Simulation summary

1. cubic BAs (space group F-43m), Nb on B's site: HSE06 (remark: less sure for a partly filled d or f shell; a charge may not be stable) transition level above valence band (+2/+1) 0.03 eV, transition level below conduction band (+2/+1) 1.80 eV, transition level above valence band (-1/-2) 1.70 eV, transition level below conduction band (-1/-2) 0.13 eV
2. ordered GeSe0.75S0.25 (space group P-1, No. 2), substitutional Br impurity at the S site, ordered alloy: r2SCAN+rVV10 with HSE06 band edges + a hydrogenic model with r2SCAN's band mass (remark: this method missed its lab check) transition level above valence band (+1/0) 1.44 eV, transition level below conduction band (+1/0) 0.01 eV
3. alpha-alumina (space group R-3c, No. 167), substitutional Y impurity at the Al site complexed with an O-site vacancy, N↑ − N↓ equivalent to 1 μB at q = +1 and 0 μB at q = 0: HISS (remark: this method missed its lab check) transition level above valence band (+1/0) 5.04 eV, transition level below conduction band (+1/0) 4.41 eV
4. hafnium silicate (space group I41/amd, No. 141), interstitial Ta: r2SCAN with HSE06 band edges (remark: a lower state may be missing; spin-orbit coupling matters here, and is left out; less sure for a partly filled d or f shell; the host's gap may be too narrow) transition level above valence band (+2/+1) 4.68 eV, transition level below conduction band (+2/+1) 2.56 eV, transition level above valence band (-1/-2) 6.15 eV, transition level below conduction band (-1/-2) 1.09 eV
5. zinc oxide, substitutional N impurity at the O site complexed with a Zn-site vacancy, N↑ − N↓ equivalent to 1 μB at q = +2 and 2 μB at q = +1: HSE06 (remark: one charge is never the lowest (negative U); the same atoms are lower as another defect; it has rearranged away from the named sites) transition level above valence band (+2/+1) 1.49 eV, transition level below conduction band (+2/+1) 1.06 eV
6. alpha-quartz silica, substitutional P impurity at the Si site complexed with a substitutional P impurity at the Si site, spin magnetic moments of 1 and 0 μB in charge states -1 and -2, respectively, metastable in charge state -2: HSE06 (remark: one charge is never the lowest (negative U); it has rearranged away from the named sites) transition level above valence band (-1/-2) 6.47 eV, transition level below conduction band (-1/-2) 1.35 eV
7. cubic scandium oxide (space group Ia-3, No. 206), substitutional vanadium impurity at the Sc site, substitutional on Wyckoff letter d (multiplicity 24), surrounded by 6 oxygen atoms averaging 2.12 Å away: DD-RSH-CAM (remark: a charge may not be stable; less sure for a partly filled d or f shell; the host's gap may be too wide; this method missed its lab check) transition level above valence band (-1/-2) 7.06 eV, transition level below conduction band (-1/-2) 0.22 eV
8. zinc-blende ZnS (space group F-43m), Ir on Zn's site: HSE06 (remark: spin-orbit coupling matters here, and is left out; less sure for a partly filled d or f shell; the host's gap may be too narrow) transition level above valence band (+2/+1) 0.32 eV, transition level below conduction band (+2/+1) 3.05 eV, transition level above valence band (+1/0) 0.94 eV, transition level below conduction band (+1/0) 2.44 eV, transition level above valence band (0/-1) 2.57 eV, transition level below conduction band (0/-1) 0.80 eV